First-principles data

| compound | system | functional | remark | result |
|---|---|---|---|---|
| fluorinated α-Al2O3(0001) (15.3 bridging F/nm²) with adsorbed TaF5 | associative (non-dissociative) adsorption at 0.73 nm⁻² | r2SCAN+rVV10 | - | adsorbate net charge from Bader analysis -0.01 e; change in vacuum level on adsorption 0.00 eV |
| CH3N(CH2)CH2CH2N(CH3)CH3 on Ni/Si-terminated NiSi(111) | - | rev-vdW-DF2 | - | q_ads (Bader) -0.69 e; ΔWF on adsorption, 1.16 nm² per adsorbate -1.84 eV; top harmonic vibrational frequency of the adsorbed species 3039 cm-1 |
| cyclo-CH(SiCl)CHCHCHCH/CoSi2(110) (Co/Si termination) | - | rev-vdW-DF2 | - | q_ads (Bader) -1.06 e; ΔWF on adsorption, 1.21 nm² per adsorbate -0.42 eV; top harmonic vibrational frequency of the adsorbed species 3088 cm-1 |
| MoHCp2 adsorbed on Mo(321) | - | rev-vdW-DF2 | some starts fell apart, so it may be short-lived | q_ads (Bader) -1.89 e; ΔWF on adsorption, 1.67 nm² per adsorbate -0.62 eV; top harmonic vibrational frequency of the adsorbed species 3130 cm-1 |
| acetylacetone (enol) adsorbed on β-Si3N4(0001) with 6.0 F and 6.0 NH per nm² | associative (non-dissociative) adsorption at 0.67 nm⁻² | r2SCAN+rVV10 | - | adsorbate net charge from Bader analysis 0.03 e; change in vacuum level on adsorption -0.59 eV |
| CF3COOH on an otherwise clean Co(0001) surface | associative (non-dissociative) adsorption at 1.19 nm⁻² | r2SCAN+rVV10 | - | adsorbate net charge from Bader analysis -0.91 e; change in surface work function due to the adsorbate -0.18 eV; absolute value of the Hirshfeld magnetic moment on the adsorbate 0.11 Bohr magnetons |
| MoO2Cl2/MgO(100), clean surface | associative (non-dissociative) adsorption at 0.71 nm⁻² | r2SCAN+rVV10 | a bond of the surface opens | adsorbate net charge from Bader analysis -0.46 e; change in vacuum level on adsorption 1.13 eV |
| SiH3/NiAl(110), clean surface | associative (non-dissociative) adsorption at 1.08 nm⁻² | r2SCAN+rVV10 | - | adsorbate net charge from Bader analysis -0.12 e; change in surface work function due to the adsorbate -0.13 eV; absolute value of the Hirshfeld magnetic moment on the adsorbate 0.00 Bohr magnetons |